HSE run on monoclinic HfO2 (P21/c), interstitial B, net spin 1 μB at charge +2 and 0 μB at charge +1, in a metastable form at charge +1 (remark: one charge is never the lowest (negative U); the host also self-traps holes; such values missed their lab check) finished: emission FWHM at 0 K for hole capture in charge state +1 = 0.60 eV